Simulation summary

Compound & Space group & System & Functional & Remark & Result \\
\hline
Ti3Sn7O20 & Cmmm & Sb on Sn's site, site 4l at 0 0.5 0.1, in the growth that favours it most & r2SCAN with HSE06 band edges & - & defect formation energy E^f for a mid-gap Fermi level -1.00 eV \\
AlInAg2O4 & P-3m1 & - & GW (G0W0 from r2SCAN) & - & calculated band gap Eg 2.40 eV \\
Sc2Si3 & Fdd2 & - & DFT-r2SCAN & - & root mean square displacement (RMSD) of Sc along the crystallographic a axis at 298 K 0.071 Å; r.m.s. amplitude of vibration of scandium parallel to the b axis at 298 K 0.075 Å; root-mean-square displacement of scandium along the c axis at 298 K 0.072 Å; root mean square displacement (RMSD) of Si along the crystallographic a axis at 298 K 0.080 Å; r.m.s. amplitude of vibration of silicon parallel to the b axis at 298 K 0.079 Å; root-mean-square displacement of silicon along the c axis at 298 K 0.084 Å \\
Zn2SeS & R3m & Se_i, growth conditions giving the lowest defect formation energy & r2SCAN with HSE06 band edges & - & defect formation energy E^f for a mid-gap Fermi level 2.33 eV \\
P3_121 Te(10-10) covered by I4_1md NbP(001) & - & - & r2SCAN+rVV10 & - & interfacial dipole 0.02 eV \\
MnZr6Si2 & P-62m & - & r2SCAN+SOC & - & anisotropy constant K -0.015 MJ/m³; MAE -0.017 meV per magnetic atom \\
berthierite (FeSb2S4) & - & - & DFT-r2SCAN & - & constant-volume heat capacity at 50 K 53.2 J/(mol K); constant-volume heat capacity at 100 K 106.4 J/(mol K); constant-volume heat capacity at 200 K 149.8 J/(mol K); constant-volume heat capacity at 298 K 162.4 J/(mol K); constant-volume heat capacity at 600 K 171.5 J/(mol K); constant-volume heat capacity at 1000 K 173.6 J/(mol K) \\
NbFeN & P4/nmm & - & r2SCAN+SOC & - & orbital magnetic moment of iron with spins along c 0.047 Bohr magnetons; orbital magnetic moment of iron with spins along the a axis 0.049 Bohr magnetons \\
amorphous Co84B16 & - & - & DFT-r2SCAN & a learned potential made the glass & Young's modulus 139.248 GPa \\
Ga4ZnAs4S & R3m & - & DFT-r2SCAN & - & hole effective mass including the polaron correction 0.55 m_e \\
HfMgF6 & R-3 & conduction-band electrons & HSE06+SOC & - & thermoelectric power (TEP) at 600 K with doping of 1e+18 per cubic centimetre -664 μV/K; thermoelectric power (TEP) at 600 K with doping of 1e+19 per cubic centimetre -467 μV/K; thermoelectric power (TEP) at 600 K with doping of 1e+20 per cubic centimetre -281 μV/K; thermoelectric power (TEP) at 600 K with doping of 1e+21 per cubic centimetre -152 μV/K \\
amorphous SiO2 & - & Ni_Si & DFT-HSE06 & this method missed its lab check; a learned potential made the glass; HSE06 spreads holes too much in silica & 1σ site-to-site variation in the vertical trap level above EV, charge state change +1 to 0 0.56 eV; 1σ site-to-site variation in the vertical trap level above EV, charge state change 0 to -1 1.52 eV \\
Ti6ZnBi & Pm-3 & - & DFT-r2SCAN & The state that began with all its spins parallel has moments of quite other sizes, and lies 3.4 meV per spin above this order in r2SCAN, which is far more than in the model. So its spins don't follow the model, and none of these values can be relied on & Curie–Weiss θ 442 K \\
SrZrxHf1−xO3 (x = 0.375) & Pnma & statistically disordered mixed crystal & DFT-HSE06 & - & calculated Eg bowing factor 0.25 eV \\
yttrium oxide nitrate hydroxide & P2_1 & - & DFT-r2SCAN & - & Fröhlich electron-phonon coupling parameter for holes 9.98 \\
Ga3PtRh2 & P-3m1 & - & DFT-r2SCAN & - & zz component of the Pt electric-field-gradient tensor in its principal axis system 1.12 ×10²¹ V/m²; EFG asymmetry parameter η at the Pt site 0.00 \\
Ti3Sc4O12 & P1 & - & DFT-r2SCAN & - & rms vibrational amplitude of scandium along a single axis at T = 298 K 0.068 Å; rms vibrational amplitude of titanium along a single axis at T = 298 K 0.068 Å; rms vibrational amplitude of oxygen along a single axis at T = 298 K 0.076 Å \\
Al5Co4V & P4/mmm & - & r2SCAN+SOC & - & anisotropy constant K 0.21 MJ/m³; MAE 0.031 meV per magnetic atom \\
half-Heusler HfCoSb & F-43m & - & revTPSS & - & calculated band gap Eg 1.11 eV \\
GaAu6Sr2 & Fm-3m & Mössbauer hyperfine parameters of 197Au & DFT-r2SCAN & - & nuclear quadrupole splitting of Au -1.76 mm/s; zz component of the Au electric-field-gradient tensor in its principal axis system -16.6 ×10²¹ V/m²; EFG asymmetry parameter η at the Au site 0.00 \\
IrAgRbF6 & C2 & - & DFT-r2SCAN & - & zz component of the Ir electric-field-gradient tensor in its principal axis system -43.0 ×10²¹ V/m²; EFG asymmetry parameter η at the Ir site 0.08; modulus of the iridium nuclear quadrupole coupling e²Qq/h 848 MHz; highest Ir NQR frequency 424 MHz \\
SnSr6O8 & Fm-3m & p-type transport & HSE06+SOC & - & thermoelectric power (TEP) at 600 K with doping of 1e+18 per cubic centimetre 811 μV/K; thermoelectric power (TEP) at 600 K with doping of 1e+19 per cubic centimetre 613 μV/K; thermoelectric power (TEP) at 600 K with doping of 1e+20 per cubic centimetre 415 μV/K; thermoelectric power (TEP) at 600 K with doping of 1e+21 per cubic centimetre 223 μV/K \\
AuCoF5 & C2/c & Mössbauer hyperfine parameters of 197Au & DFT-r2SCAN & - & nuclear quadrupole splitting of Au -1.96 mm/s; zz component of the Au electric-field-gradient tensor in its principal axis system -18.3 ×10²¹ V/m²; EFG asymmetry parameter η at the Au site 0.23 \\
MgNa4TeO6 & C2 & F_O, Wyckoff 4c, x = 0.24, y = 0.35, z = 0.71, in the chemical potential limit that most favors the defect & r2SCAN with HSE06 band edges & - & defect formation energy E^f for a mid-gap Fermi level 0.57 eV \\